Simulation summary

## adsorbate-free W (110) facet, surface W atom (bonded to 10 W, and to O of the adsorbate; 0.1 Å above the adsorbate-free surface's top heavy atom) beside reacted W(CO)6 (split into C5O5W (on W) and CO (on W)), surface coverage 0.88 nm⁻²
r2SCAN+rVV10 results
remark: other products may be lower
min. W-W bond distance: 2.71 Å
longest W–W bond length: 3.19 Å
d(W–O_ads): 2.26 Å